First-principles data

Crystal  Symmetry  Theory  Result
Ba2BeNpSe5 (barium beryllium neptunium selenide)  Cmc2_1, No. 36  r²SCAN+rVV10  distance to the convex hull 31 meV/atom
Cl2 F8 Na1  C2/c, No. 15  r2SCAN meta-GGA  distance to the convex hull 71 meV/atom; E_coh 2.01 eV per atom; calculated density 2.41 g/cm3
intermetallic In8Ga2Sn  C2/m, No. 12  r2SCAN meta-GGA  distance to the convex hull 83 meV/atom
intermetallic MgIn6Bi  C2/m, No. 12  r2SCAN meta-GGA  distance to the convex hull 96 meV/atom
intermetallic La2MgPt3Zn4  P-4m2, No. 115  r2SCAN meta-GGA  distance to the convex hull 54 meV/atom
YCoSi  I4/mmm  r2SCAN meta-GGA  distance to the convex hull 43 meV/atom
Ra2EuBiO6 (radium europium bismuth oxide)  R-3, No. 148  r2SCAN meta-GGA  distance to the convex hull 0.0 meV/atom; E_coh 4.86 eV per atom; calculated density 8.98 g/cm3; E_form (SOC) -2.379 eV per atom
Sr3Ca2P3 (strontium calcium phosphide)  P6_3/mcm, No. 193  r²SCAN+rVV10  distance to the convex hull 31 meV/atom; E_coh 3.83 eV per atom
YCo5  P6/mmm  r2SCAN meta-GGA  distance to the convex hull 14 meV/atom; total density of states (TDOS) at E_F 0.82 per eV per atom; unrenormalized Sommerfeld coefficient γ_0 11.52 mJ/(mol K²)
intermetallic In12Sn6Bi  R-3m, No. 166  r2SCAN meta-GGA  distance to the convex hull 94 meV/atom
Ca4BiSe2 (calcium bismuth selenide)  Cmcm, No. 63  r²SCAN+rVV10  distance to the convex hull 76 meV/atom; E_coh 4.06 eV per atom; calculated density 4.21 g/cm3; E_form (SOC) -1.652 eV per atom
Ag2In8Ga  C2/m  r2SCAN meta-GGA  distance to the convex hull 61 meV/atom
intermetallic Hf5Zn4In  P4/mmm, No. 123  r2SCAN meta-GGA  distance to the convex hull 46 meV/atom
intermetallic Sc8RhCu2  C2/m, No. 12  r2SCAN meta-GGA  distance to the convex hull 4 meV/atom
intermetallic VRhAl2  P4/mmm, No. 123  r2SCAN meta-GGA  distance to the convex hull 70 meV/atom
Cs2CoMnSe4 (cesium cobalt manganese selenide)  C2/c, No. 15  r²SCAN+rVV10  distance to the convex hull 17 meV/atom
intermetallic Ti3TaMn8  P3m1, No. 156  r2SCAN meta-GGA  distance to the convex hull 2 meV/atom
ScTa6Cl18  R-3  r2SCAN meta-GGA  distance to the convex hull 0.0 meV/atom; E_coh 4.69 eV per atom; calculated density 4.70 g/cm3; E_form (SOC) -1.687 eV per atom
Ba2YbTaO6  R-3  r2SCAN meta-GGA  distance to the convex hull 0.0 meV/atom; E_coh 6.49 eV per atom; calculated density 8.13 g/cm3; E_form (SOC) -3.394 eV per atom
NaVMo2O8  C2/m  r²SCAN+U  distance to the convex hull 22 meV/atom
intermetallic BaRh2Sn  Pmmn, No. 59  r2SCAN meta-GGA  distance to the convex hull 41 meV/atom
LaO (lanthanum oxide)  I-43m, No. 217  r²SCAN+rVV10  distance to the convex hull 111 meV/atom; E_coh 6.56 eV per atom; total density of states (TDOS) at E_F 0.39 per eV per atom; unrenormalized Sommerfeld coefficient γ_0 1.86 mJ/(mol K²)
Cs3Y2NpTe6 (cesium yttrium neptunium telluride)  C2/m, No. 12  r²SCAN+rVV10  distance to the convex hull 3 meV/atom
MgFe4Al8  I4/mmm  r2SCAN meta-GGA  distance to the convex hull 15 meV/atom
Ta2Ru3Sn  Pmmm  r2SCAN meta-GGA  distance to the convex hull 95 meV/atom; E_coh 6.65 eV per atom; total density of states (TDOS) at E_F 0.65 per eV per atom; unrenormalized Sommerfeld coefficient γ_0 9.18 mJ/(mol K²); calculated density 13.58 g/cm3; E_form (SOC) -0.306 eV per atom
Cu3AsO6  C2/c  r2SCAN meta-GGA  distance to the convex hull 74 meV/atom; E_coh 4.02 eV per atom; calculated density 5.92 g/cm3
MnVSe3 (manganese vanadium selenide)  P2_1/m, No. 11  r2SCAN meta-GGA  distance to the convex hull 25 meV/atom; E_coh 3.97 eV per atom; total density of states (TDOS) at E_F 0.52 per eV per atom; unrenormalized Sommerfeld coefficient γ_0 6.15 mJ/(mol K²); calculated density 5.52 g/cm3
Fe1 O8 S2  P-1, No. 2  r²SCAN+rVV10  distance to the convex hull 79 meV/atom; E_coh 4.41 eV per atom; calculated density 3.13 g/cm3
In10GaSn4  I4/m  r2SCAN meta-GGA  distance to the convex hull 61 meV/atom
Cl2 O1 Y2  C2/m, No. 12  r²SCAN+rVV10  distance to the convex hull 35 meV/atom; E_coh 5.65 eV per atom; calculated density 3.78 g/cm3
Ba5 Bi1 Si2  I4/mcm, No. 140  r2SCAN meta-GGA  distance to the convex hull 0.0 meV/atom; E_coh 3.43 eV per atom; calculated density 4.97 g/cm3; E_form (SOC) -0.702 eV per atom
Bi1 Ge2 Sr5  I4/mcm, No. 140  r2SCAN meta-GGA  distance to the convex hull 0.0 meV/atom; E_coh 3.21 eV per atom; calculated density 4.79 g/cm3; E_form (SOC) -0.825 eV per atom